Computed values

Formula; Symmetry; System; Functional; Remark; Result; experiment
LiRhF4; Cmmm; -; HSE06+D3(BJ); -; lowest q = 0 optical phonon frequency ν_opt (minus sign if imaginary) 62.97 cm^-1; -
SnSi6C; P3m1; at a pressure of 5 GPa; PET-MAD-S 1.6 (machine-learned potential); -; lowest q = 0 optical phonon frequency ν_opt (minus sign if imaginary) 60.34 cm^-1; -
Ni2AuIn; P4/mmm; -; HSE; -; lowest q = 0 optical phonon frequency ν_opt (minus sign if imaginary) 100.1 cm^-1; -
BaCdGa; P6_3/mmc; -; PET-OMAD-S (machine-learned potential); -; lowest q = 0 optical phonon frequency ν_opt (minus sign if imaginary) 37.22 cm^-1; -
NbTiMo2Si4; Pm; -; PET-MAD-S 1.6 (machine-learned potential); doubtful: it relaxed to a cell whose proportions differ from the given one's by over 8%; lowest q = 0 optical phonon frequency ν_opt (minus sign if imaginary) 174.4 cm^-1; -
AlN; P4_2/mnm; biaxially strained by +2% in the (110) plane; r²SCAN; -; "lowest q = 0 optical phonon frequency ν_opt (minus sign if imaginary) 140.6 cm^-1; isotropic average of the lattice thermal conductivity tensor at 300 K 208.6 W/mK; basal-plane (⊥ c) lattice thermal conductivity at T = 300 K 180.7 W/mK; c-axis lattice thermal conductivity at 300 K 264.4 W/mK; average lattice thermal conductivity of the isotopically pure crystal at 300 K 208.8 W/mK"; "unstrained AlN (2H, P63mc): thermal conductivity 2.85 W/(cm K), or 285 W/(m K); unstrained AlN (P63mc): thermal conductivity 180 W/(m K) (ceramic, sintered); unstrained AlN (wurtzite, P63mc): thermal conductivity 260 W/(m K)"
Y2S3; Fddd; -; GGA-PBEsol; -; "lowest q = 0 optical phonon frequency ν_opt (minus sign if imaginary) 50.04 cm^-1; average high-frequency dielectric constant 6.262; direction-averaged n(0) 2.502"; Y2S3 (P21/m): refractive index 2.61 (at 589 nm, only one index listed)
Ca2Li3; P-3m1; -; HISS; -; lowest q = 0 optical phonon frequency ν_opt (minus sign if imaginary) 89.63 cm^-1; -
HfV2S4Se2; P-3m1; -; r2SCAN+rVV10; -; lowest q = 0 optical phonon frequency ν_opt (minus sign if imaginary) 23.46 cm^-1; -
W2Mo2S7Se; P3m1; biaxially strained by -0.75% in the (0001) plane; HSE06+D3(BJ); -; lowest q = 0 optical phonon frequency ν_opt (minus sign if imaginary) 24.48 cm^-1; -
SbGa2Al3As6; P3m1; -; r²SCAN; -; lowest q = 0 optical phonon frequency ν_opt (minus sign if imaginary) -32.34 cm^-1; -
WMoRu3Ag3; Amm2; -; PET-OMAD-S (machine-learned potential); -; lowest q = 0 optical phonon frequency ν_opt (minus sign if imaginary) 84.48 cm^-1; -